DFT results

- amorphous HfO2 with 6.7 OH per nm², reaction Hf(NMe2)4 → HfC8H24N4(H)* (in which the surface's O-H bond parts, with what it took from the surface in brackets; Hf(NMe2)4 = tetrakis(dimethylamido)hafnium) at a full inhibitor layer of dichlorodimethylsilane (bound by SiMe2Cl2 + H* → SiC2H6Cl* + HCl; 3.3 per nm²), 1.19 nm² cell, gas at 10 Pa: transition-state theory on ωB97M-V//r2SCAN+rVV10 (remark: not checked against measurements; one patch of a glass that a learned potential made; with estimated vibrations) log10 of the forward rate constant from the adsorbed state (s⁻¹) at 250 °C 1.2